Computed values

| formula | symmetry | case | method | result |
|---|---|---|---|---|
| Rb3BiBr6 | Pnma | - | r2SCAN+rVV10 | shear modulus 7 GPa; Young's modulus 19 GPa |
| Ti5Sn4 | P63/mcm | (10-10) surface | r2SCAN | work function 4.47 eV |